Computed values

RS-DDH predicts that cubic lead zirconate has a computed E_g^dir of 3.522 eV and a median optical transition energy of 7.072 eV. HSE06 gives Ag2CdSnTeS2Se (Cm) (+2.4% uniaxial strain along [010]) a computed E_g^dir of 0.817 eV, a strain energy per atom of 2.132 meV atom⁻¹ and a uniaxial stress σ (positive in tension) of 1.056 GPa. HSE06 predicts that Al₃GaP₂Sb₂ (Cm) (biaxially strained by +2% in the (001) plane) has a computed E_g^dir of 0.850 eV, a strain energy per atom of 7.788 meV atom⁻¹ and a ⟨σ_∥⟩ (tension positive) of 2.490 GPa. PBEsol predicts that ordered Cd₀.₄Zn₀.₆Te (I-4m2) has a computed E_g^dir of 0.893 eV. Experimentally, Cd0.4Zn0.6Te (alloy, zincblende, F-43m) has an optical gap of 1.7 eV (film, direct, thermally evaporated, annealed at 400 C in Ar, UV-VIS-NIR spectroscopy). PBEsol gives Ba4MgO5 (I4/m) a computed E_g^dir of 2.187 eV. HSE06 predicts that C₇Si₄Ti₃ (R3m) (+2.4% biaxial strain parallel to (0001), zero out-of-plane strain) has a computed E_g^dir of 2.030 eV. PBEsol predicts that PbPdTi (F-43m) has a computed E_g^dir of 1.119 eV. RS-DDH gives C6H6BIO2 (P-1) a computed E_g^dir of 5.818 eV.